Computed values

crystal & space group & case & method & density of states within about 0.4 eV of the Fermi level [states/eV per atom] & largest spin moment on one atom [μB] \\
\hline
Ta2WVS8 & P-6m2 & Bi substituting for Ta, 1 in 6 & TM & 0.379 & 0.902 \\